Calculated properties

We ran HSE06 on r2SCAN geometries on an O atom (bonded to 2 In and 1 Zn; 3.93 Å from the defect) at an O vacancy with one H 2.3 Å away (charge -1; as H on metal; the missing O was bonded to 1 In and 3 Zn; the metals nearest to the vacant site are In at 1.5 Å, Zn at 1.7 Å, Zn at 1.9 Å, Zn at 2.4 Å and Zn at 3.4 Å) in amorphous oxide of In and Zn in the atomic ratio 1:1 (remark: such values missed their lab check; a learned potential made the glass; it may ionize in a larger cell; metals trap two of the electrons, and in HSE06 such forms are almost never as stable as charge +1) and found that its quadrupole coupling C_Q of ¹⁷O is -4.04 MHz.

We ran ωB97M-V/SMD//B3LYP-D4 with no outer waters on the reaction [Mn(C2H8N2)(H2O)4]²⁺ + C2H8N2 ⇌ [Mn(C2H8N2)2(H2O)2]²⁺ + 2 H2O in aqueous solution (ligand, in any protonation state: ethylenediamine) (remark: this method missed its lab check; the method's mean absolute error on like measurements is 9.3 log units) and found that its log10 of the binding constant at 25 °C is 7.3 and its standard Gibbs energy of reaction at 25 °C is -41.5 kJ/mol.

When the third transition state in the aqueous cleavage of the Si-O bond of SiF-O at a corner of the cube Si8O12, whose other corners bear H (a cluster model of SiO2) by HF2⁻ (3 further explicit waters, etchant at 1 mol/L, associative path; at this point: H transfer) is calculated with ωB97M-V/SMD//B3LYP-D4, the Si-O Wiberg bond order (bond to the leaving group) is 0.42, the intrinsic atomic orbital charge on the central Si is 1.92 e and the intrinsic atomic orbital charge on the leaving O is -0.93 e.

We ran r2SCAN + T-matrix and Boltzmann transport on the Au_{i} defect in zinc-blende Ge0.5Si0.5 (ordered model, charge +1, no free-carrier scattering, 1e20 defects/cm³) (remark: this method missed its lab check on dopants that give free carriers; may not be converged in the phonon mesh; the real, disordered material conducts heat much less well; rough, as an atom is too loosely held to be harmonic) and found that its reduction of the lattice thermal conductivity at 300 K is 79 % and its added thermal resistivity at 300 K is 29 m K/kW.

When K_{i}–Ga_{Si} in α-quartz silicon(IV) oxide in P3221, trigonal (charge +1, spin 1/2, about C1 symmetry, nucleus: O with 2 Si at 1.60 to 1.63 Å, 2.52 Å from the atom with the most spin) is calculated with HSE (remark: HSE06, which gave the structure, may spread the hole too far), the principal ¹⁷O hyperfine value (smallest in size) is -3.37 MHz, the principal ¹⁷O hyperfine value (middle in size) is -3.44 MHz, the principal ¹⁷O hyperfine value (largest in size) is -39.6 MHz and the core-polarization part of the isotropic ¹⁷O hyperfine coupling is 9.73 MHz.

When Ni2Al3(10-11)-Al surface carrying an atomic Ni adlayer (1.21 nm² cell) is calculated with r2SCAN+rVV10//rev-vdW-DF2 (remark: not checked against measurements; lies above a mixture of thinner and denser layers in rev-vdW-DF2; may include the slab's own magnetism), the mean formation energy per adsorbate (14.9 per nm², against Ni(s)) is 0.05 eV and the mean formation energy per adsorbate (16.5 per nm², against Ni(s)) is 0.06 eV.

When a single Re adatom on W(110), with half a layer of O in threefold hollows (2×1) (including any reaction with the surface) is calculated with GGA-PBEsol (remark: the same calculation in r2SCAN+rVV10 missed its lab check; it reacts with the surface, and a lower structure may well be missing), the binding energy against the free atom (positive if bound) is 5.71 eV.

When F_{i}–Cd_{Ga} in GaN (gallium mononitride) (charge -1, spin 1/2, about C1 symmetry, nucleus: Ga with 4 N at 1.88 to 1.95 Å, 1.88 Å from the atom with the most spin) is calculated with DD-PBE0 on HSE06 geometries, the quadrupole coupling eQVzz/h of ⁶⁹Ga is 16.9 MHz and the net spin on the atom (in its Voronoi cell) is 0.001 electrons.

We ran rev-vdW-DF2 on the SiH2CH3 adsorbate on a tetragonal WSi2(112) slab with Si termination and a pre-existing F adlayer of 16.9 atoms nm⁻² (1.24 nm² cell) (remark: the surface itself rearranges; the layer rearranges into a lower form than its reference; the layer has a lower arrangement that the search missed; may include a further rebuilding of the surface) and found that its net Bader charge on the adsorbate is 0.39 e, its work function change on adsorption is -0.47 eV and its highest harmonic wavenumber of the adsorbate is 3065 cm-1.

When the aqueous cleavage of the Si-N bond of Si(SiH3)2(NH2)-NHSiH3 (a cluster model of silicon-rich nitride) by water (helped by H3PO4) (3 further explicit waters, etchant at 1 mol/L, associative path) is calculated with ωB97M-V/C-PCM//B3LYP-D4 (remark: this method missed its lab check; probably overstates the barrier, as another protonated group would leave first; ωB97M-V's Si-N barriers are far below those from measured etch rates), the Gibbs energy barrier at 25 °C (largest rise from the reactants or any minimum reached first) is 36.1 kJ/mol and the log10 of the Eyring rate per bond in s⁻¹ (25 °C, 1 mol/L of etchant) is 6.5.

When the reaction Ir(acac)3(g) + 5/4 CH3OH(g) → Ir(s) + 4 CH3CHO(g) + 5/2 C2H4(g) + 13/4 CO(g) (acac: acetylacetonate) is calculated with optB88-vdW//rev-vdW-DF2 (remark: this method missed its lab check, putting depositions too far uphill), the electronic reaction energy is 6.18 eV, the reaction free energy with each gas at 1 bar (200 °C) is -0.66 eV, the reaction free energy with each gas at 1 bar (300 °C) is -1.92 eV and the reaction free energy with each gas at 1 bar (400 °C) is -3.17 eV.

We ran PBE0-D3(BJ)/SMD//B3LYP-D4 on aqueous-phase rupture of the Si–N linkage in Si(CH3)3-NHSiH3, a cluster mimicking SiCN, by OH⁻ in the presence of N(CH3)4⁺ (3 further explicit waters, etchant at 1 mol/L, its parts already together, associative path) (remark: this method missed its lab check) and found that its Gibbs energy of the reactant complex relative to the separated reactants (25 °C) is 22.7 kJ/mol, its Gibbs energy of the first transition state relative to the separated reactants (Si-O forms, 25 °C) is 82.5 kJ/mol, its Gibbs energy of the intermediate relative to the separated reactants (adduct, 25 °C) is 79.8 kJ/mol, its Gibbs energy of the second transition state relative to the separated reactants (Si-N breaks and H transfer, 25 °C) is 93.1 kJ/mol and its Gibbs energy of the product complex relative to the separated reactants (25 °C) is -17.9 kJ/mol.

We ran r2SCAN ΔSCF on N_{O}–Mg_{Al} in alpha-aluminium oxide (charge +2, atom: N with 2 O at 1.49 to 1.50 Å, 2 Al at 2.09 to 2.20 Å and 1 Mg at 2.13 Å, part of the defect) (remark: such values missed their lab check) and found that its core-level N 1s binding-energy shift (relative to N on O's site at charge -1) is 8.25 eV, its initial-state part of the N 1s shift (relative to N on O's site at charge -1) is 8.44 eV and its final-state (screening) part of the N 1s shift (relative to N on O's site at charge -1) is -0.19 eV.

We ran r2SCAN ΔSCF on HSE06+D3(BJ) geometries on an O atom (bonded to 3 Hf at 1.98 to 2.24 Å; 2.0 Å from the defect's centre; 1.4 Å into the amorphous HfO2 from the interface) at an O vacancy (charge +2; 1.5 Å into the amorphous HfO2 from the interface) in a stack of HfO2 (amorphous) on WSe2 (monolayer) (remark: atoms' shifts narrowly missed their lab check; one small model of the interface; includes a wider rearrangement of the stack) and found that its core-level O 1s binding-energy shift (relative to the mean line inside the amorphous HfO2 without the defect) is 0.34 eV.

When the reaction Ni(iPr-dad)2* → Ni(iPr-dad)* + iPr-dad* on Ni/Si-terminated NiSi(111) precovered with 2.6 Si per nm² (1.54 nm² cell, iPr-dad: 1,4-diisopropyl-1,4-diazabutadiene) is calculated with RPBE//rev-vdW-DF2 (remark: the saddle has no imaginary mode on a rigid slab; the surface itself rearranges; DFT didn't follow the whole path; the reactant is unbound in this method, so this means little), the activation barrier from the adsorbed reactant is 0.70 eV.

When an O atom (bonded to 2 In and 1 Ga; 3.73 Å from the defect) at interstitial H (charge -1; as a hydroxyl; nearest metals Ga at 2.2 Å, Zn at 2.3 Å, In at 2.4 Å, In at 3.0 Å and In at 3.0 Å) in amorphous indium gallium zinc oxide with an atomic ratio of In:Ga:Zn = 2:1:1 is calculated with r²SCAN (remark: such values missed their lab check; a learned potential made the glass; it may ionize in a larger cell; metals trap two of the electrons, and in HSE06 such forms are almost never as stable as charge +1), the quadrupole coupling C_Q of ¹⁷O is 3.64 MHz and the field-gradient asymmetry η is 0.44.

We ran RPBE ΔSCF on r2SCAN+rVV10 geometries on a Mo atom (bonded to 4 Ta of the surface) of reacted MoCl5 (split into Mo (on Ta) and 5 × Cl (on Ta)) on bare (110)-oriented tantalum surface (coverage 0.81 per nm²) (remark: its lab check passed, but had no case like this; its calibration, in a metal, may not carry over; other products may be lower; less sure for a transition metal in a compound) and found that its core-level Mo 3d5/2 binding energy (from the Fermi level, calibrated to one measured line) is 226.71 eV.

When an O atom (neighbours Ga at 1.91 Å (which has 5 O), In at 2.04 Å (5 O), In at 2.07 Å (5 O); 3.92 Å from the defect) at an O vacancy (charge +2; the missing O was bonded to 3 In and 1 Ga; nearest metals Ga at 1.8 Å, In at 2.1 Å, In at 2.1 Å, In at 2.6 Å and Ga at 3.8 Å) in amorphous oxide of In and Ga in the atomic ratio 2:1 is calculated with LAK with a full core hole on r2SCAN geometries (remark: such values missed their lab check; a learned potential made the glass; includes a lasting rearrangement of the glass), the shift of the onset of the O K-edge absorption (relative to the same atom without the defect) is -0.13 eV and the shift of the centroid of the O K-edge absorption (relative to the same atom without the defect) is 0.08 eV.

When Li diffusion by exchange with a vacancy in TiC (titanium(IV) carbide) in Fm-3m, cubic (on Ti's site, paired with a vacancy of Ti) is calculated with RPBE on r2SCAN geometries (remark: not checked against measurements; a lower path may be missing; activation energies built on it missed their lab check), the migration barrier (in all three dimensions) is 4.79 eV and the top of the highest hop in which the guest moves (above the lowest guest-vacancy pair) is 4.15 eV.

When a free-standing fluorite (Fm-3m) CeO2(111) slab with 5 cation layers (at -2% biaxial strain, bare) is calculated with one-shot HSE06 on r2SCAN+rVV10 orbitals and geometries (remark: not checked against measurements; one-shot gaps come out too wide in this compound; the k-mesh can miss a band edge), the electron affinity (mean of both faces) is 2.87 eV and the theoretical band gap (counting any surface states) is 4.52 eV.

When thermal ALD of ZrSi2 on Si-terminated ZrSi2(021) (axes c < a < b) from Zr(N(CH3)2)4, then SiH3N(CH3)2 (doses: 10 Pa for 2 s then 100 Pa for 10 s, with 5 s purges) is calculated with a mean-field microkinetic model on RPBE//rev-vdW-DF2 (worse than guessing on published processes) (remark: this model missed its lab check; growth from the precursor alone may be false; the model has no sink for the precursor's carbon, so any that stays limits growth; no growth of ZrSi2; that may be false, as this functional puts deposition too far uphill), the net Si growth per cycle (400 °C) is 0.00 atoms/nm² and the net Zr growth per cycle (400 °C) is 0.00 atoms/nm².

When the reaction Zr* + F* + iPrOH(g) → Zr(OiPr)* + HF(g) at a top Zr atom (originally bonded to 6 F; already out on the surface, 6.4 Å from its lattice site) on fluorinated monoclinic ZrO2(-111), with 18.0 F per nm² (in a rebuilt form of the surface, 1.33 nm² cell) is calculated with HSE06-D3(BJ)//r2SCAN+rVV10 (remark: not checked against measurements; includes a rearrangement of the surface; the surface has many rebuilt forms, and lower ones may exist; the surface is metastable, as it has a lower form), the reaction energy of the ligand's uptake is 0.20 eV.

We ran r²SCAN on bismuth impurity atoms dissolved in MoP (molybdenum monophosphide) in P-6m2, hexagonal (rich limits set by the pure elements or spontaneous vacancies, ignoring other compounds) (remark: this method missed its lab check) and found that its equilibrium activation energy of diffusion by P vacancies, from its most stable site (Mo-rich) is 4.24 eV and its equilibrium activation energy of diffusion by P vacancies, from its most stable site (P-rich) is 5.65 eV.

We ran r2SCAN+rVV10 on a Na monomer on Al(111) (remark: this method missed its lab check on barriers) and found that its hopping diffusion barrier in the easiest direction is 0.011 eV.